DFT results

Task: estimate the r2SCAN result for an O atom (bonded to 1 In and 2 Ga; 2.97 Å from the defect) at an O vacancy holding one H (charge -1; as H on metal; the missing O was bonded to 1 In, 1 Ga and 1 Zn; nearest metals In at 1.7 Å, Ga at 1.8 Å, Ga at 2.7 Å, Ga at 3.1 Å and In at 3.7 Å) in amorphous In-Ga-Zn-O (In:Ga:Zn = 3:2:1) (remark: such values missed their lab check; a learned potential made the glass; metals trap two of the electrons, and in HSE06 such forms are almost never as stable as charge +1; includes a lasting rearrangement of the glass).
Answer: ¹⁷O C_Q 5.21 MHz and EFG asymmetry parameter η 0.57

Q: What does HSE06 on r2SCAN geometries give for an O atom (bonded to 1 In and 3 Zn; 3.02 Å from the defect) at an O vacancy (charge 0; the missing O was bonded to 1 In and 3 Zn; nearest metals Zn at 1.6 Å, Zn at 1.8 Å, Zn at 1.8 Å, In at 2.6 Å and Zn at 3.1 Å) in amorphous oxide of In and Zn in the atomic ratio 1:3 (remark: such values missed their lab check; a learned potential made the glass)?
A: The ¹⁷O C_Q is 2.71 MHz.

Task: estimate the r2SCAN result for an O atom (bonded to 2 Ga and 1 Zn; 3.17 Å from the defect) at an O vacancy holding one H (charge -1; as H on metal; the missing O was bonded to 2 Ga and 1 Zn; nearest metals Ga at 1.7 Å, Ga at 2.0 Å, Zn at 2.2 Å, Ga at 3.6 Å and Ga at 3.6 Å) in amorphous oxide of Ga and Zn in the atomic ratio 1:1 (remark: such values missed their lab check; a learned potential made the glass; metals trap two of the electrons).
Answer: ¹⁷O C_Q 4.50 MHz and EFG asymmetry parameter η 0.49

Task: estimate the r2SCAN result for an O atom (bonded to 2 In and 2 Zn; 2.67 Å from the defect) at an O vacancy (charge +2; the missing O was bonded to 2 Ga and 1 Zn; nearest metals Zn at 2.2 Å, In at 2.5 Å, Ga at 2.7 Å, Ga at 3.0 Å and Zn at 3.2 Å) in amorphous In-Ga-Zn oxide (In:Ga:Zn = 2:3:1) (remark: such values missed their lab check; a learned potential made the glass).
Answer: ¹⁷O C_Q 3.91 MHz and EFG asymmetry parameter η 0.39

Task: estimate the r2SCAN result for an O atom (bonded to 2 In and 1 Zn at 1.92 to 2.07 Å) in amorphous In-Ga-Zn oxide (In:Ga:Zn = 5:1:6) (defect-free, quenched sample 5) (remark: such values missed their lab check; a learned potential made the glass).
Answer: ¹⁷O C_Q 3.74 MHz and EFG asymmetry parameter η 0.10

Task: estimate the r2SCAN result for an O atom (bonded to 2 Ga and 2 Zn at 1.85 to 2.15 Å) in amorphous oxide of Ga and Zn in the atomic ratio 2:1 (pristine, quenched model 3) (remark: such values missed their lab check; a learned potential made the glass).
Answer: ¹⁷O C_Q -2.53 MHz and EFG asymmetry parameter η 0.57

Task: estimate the HSE06 on r2SCAN geometries result for an O atom (bonded to 2 Ga and 1 Zn; 2.60 Å from the defect) at interstitial H (charge +1; as a hydroxyl; nearest metals Ga at 2.4 Å, Ga at 2.5 Å, Ga at 2.9 Å, Ga at 3.1 Å and Zn at 3.3 Å) in amorphous oxide of Ga and Zn in the atomic ratio 5:1 (remark: such values missed their lab check; a learned potential made the glass).
Answer: ¹⁷O C_Q 5.00 MHz

Q: What does r2SCAN give for an O atom (bonded to 2 In and 2 Zn; 2.57 Å from the defect) at interstitial H (charge -1; as a hydroxyl; nearest metals Zn at 2.5 Å, Zn at 2.6 Å, Zn at 2.6 Å, In at 2.7 Å and In at 2.7 Å) in amorphous oxide of In and Zn in the atomic ratio 1:2 (remark: such values missed their lab check; a learned potential made the glass; it may ionize in a larger cell; metals trap two of the electrons, and in HSE06 such forms are almost never as stable as charge +1; includes a lasting rearrangement of the glass)?
A: The ¹⁷O C_Q is -2.47 MHz and the EFG asymmetry parameter η is 0.58.

Task: estimate the LAK on r2SCAN geometries result for an O atom (bonded to 2 Ga and 1 Zn; 3.71 Å from the defect) at an O vacancy holding two H (charge +2; as one H on metal and a hydroxyl; the missing O was bonded to 1 In, 1 Ga and 1 Zn; nearest metals Ga at 2.0 Å, In at 2.2 Å, Zn at 2.2 Å, Ga at 3.2 Å and Ga at 3.8 Å) in amorphous In-Ga-Zn-O (In:Ga:Zn = 1:4:1) (remark: such values missed their lab check; a learned potential made the glass).
Answer: ¹⁷O C_Q 4.92 MHz

Task: estimate the HSE06 on r2SCAN geometries result for an O atom (bonded to 3 In at 2.04 to 2.15 Å) in amorphous In-Zn oxide (In:Zn = 5:1) (defect-free, quenched sample 4) (remark: such values missed their lab check; a learned potential made the glass).
Answer: ¹⁷O C_Q 5.59 MHz

Task: estimate the HSE06 on r2SCAN geometries result for an O atom (bonded to 3 Ga; 2.94 Å from the defect) at interstitial H (charge -1; as H on metal; nearest metals Ga at 1.9 Å, In at 1.9 Å, Ga at 3.0 Å, Ga at 3.2 Å and Ga at 3.5 Å) in amorphous oxide of In and Ga in the atomic ratio 1:5 (remark: such values missed their lab check; a learned potential made the glass; usually not the lowest form at this charge).
Answer: ¹⁷O C_Q 7.01 MHz

Task: estimate the HSE06 on r2SCAN geometries result for an O atom (bonded to 2 In and 2 Zn; 3.16 Å from the defect) at interstitial H (charge -1; as H on metal; nearest metals Zn at 1.7 Å, In at 1.9 Å, Zn at 2.8 Å, Zn at 3.0 Å and Zn at 3.4 Å) in amorphous oxide of In and Zn in the atomic ratio 2:1 (remark: such values missed their lab check; a learned potential made the glass; usually not the lowest form at this charge; includes a lasting rearrangement of the glass).
Answer: ¹⁷O C_Q -1.92 MHz

Task: estimate the LAK on r2SCAN geometries result for an O atom (bonded to 2 In and 1 Zn; 1.52 Å from the defect) at interstitial H (charge +1; as a hydroxyl; nearest metals Zn at 2.5 Å, In at 2.6 Å, In at 2.6 Å, In at 2.7 Å and In at 3.1 Å) in amorphous oxide of In and Zn in the atomic ratio 1:1 (remark: such values missed their lab check; a learned potential made the glass; includes a lasting rearrangement of the glass).
Answer: ¹⁷O C_Q 2.74 MHz

Q: What does r2SCAN give for an O atom (neighbours Ga at 1.82 Å (which has 4 O), Ga at 1.86 Å (4 O), In at 2.42 Å (5 O); 2.65 Å from the defect) at an O vacancy holding one H (charge -1; as H on metal; the missing O was bonded to 2 In, 1 Ga and 1 Zn; nearest metals Zn at 1.9 Å, In at 2.3 Å, In at 2.3 Å, Ga at 2.5 Å and In at 3.4 Å) in amorphous In-Ga-Zn-O (In:Ga:Zn = 1:2:1) (remark: such values missed their lab check; a learned potential made the glass; it may ionize in a larger cell; metals trap two of the electrons, and in HSE06 such forms are almost never as stable as charge +1)?
A: The ¹⁷O C_Q is 5.44 MHz and the EFG asymmetry parameter η is 0.54.

Task: estimate the r2SCAN result for an O atom (bonded to 2 In and 2 Ga; 3.27 Å from the defect) at an O vacancy (charge +2; the missing O was bonded to 1 In, 2 Ga and 1 Zn; nearest metals Zn at 2.2 Å, Ga at 2.3 Å, Ga at 2.4 Å, In at 2.5 Å and Zn at 3.4 Å) in amorphous In-Ga-Zn-O (In:Ga:Zn = 3:1:2) (remark: such values missed their lab check; a learned potential made the glass).
Answer: ¹⁷O C_Q 3.09 MHz and EFG asymmetry parameter η 0.31

Task: estimate the HSE06 on r2SCAN geometries result for an O atom (bonded to 1 In and 2 Ga; 3.77 Å from the defect) at interstitial H (charge -1; as H on metal; nearest metals In at 1.8 Å, In at 2.0 Å, Ga at 2.7 Å, In at 3.5 Å and In at 3.6 Å) in amorphous oxide of In and Ga in the atomic ratio 2:1 (remark: such values missed their lab check; a learned potential made the glass; usually not the lowest form at this charge; includes a lasting rearrangement of the glass).
Answer: ¹⁷O C_Q 5.62 MHz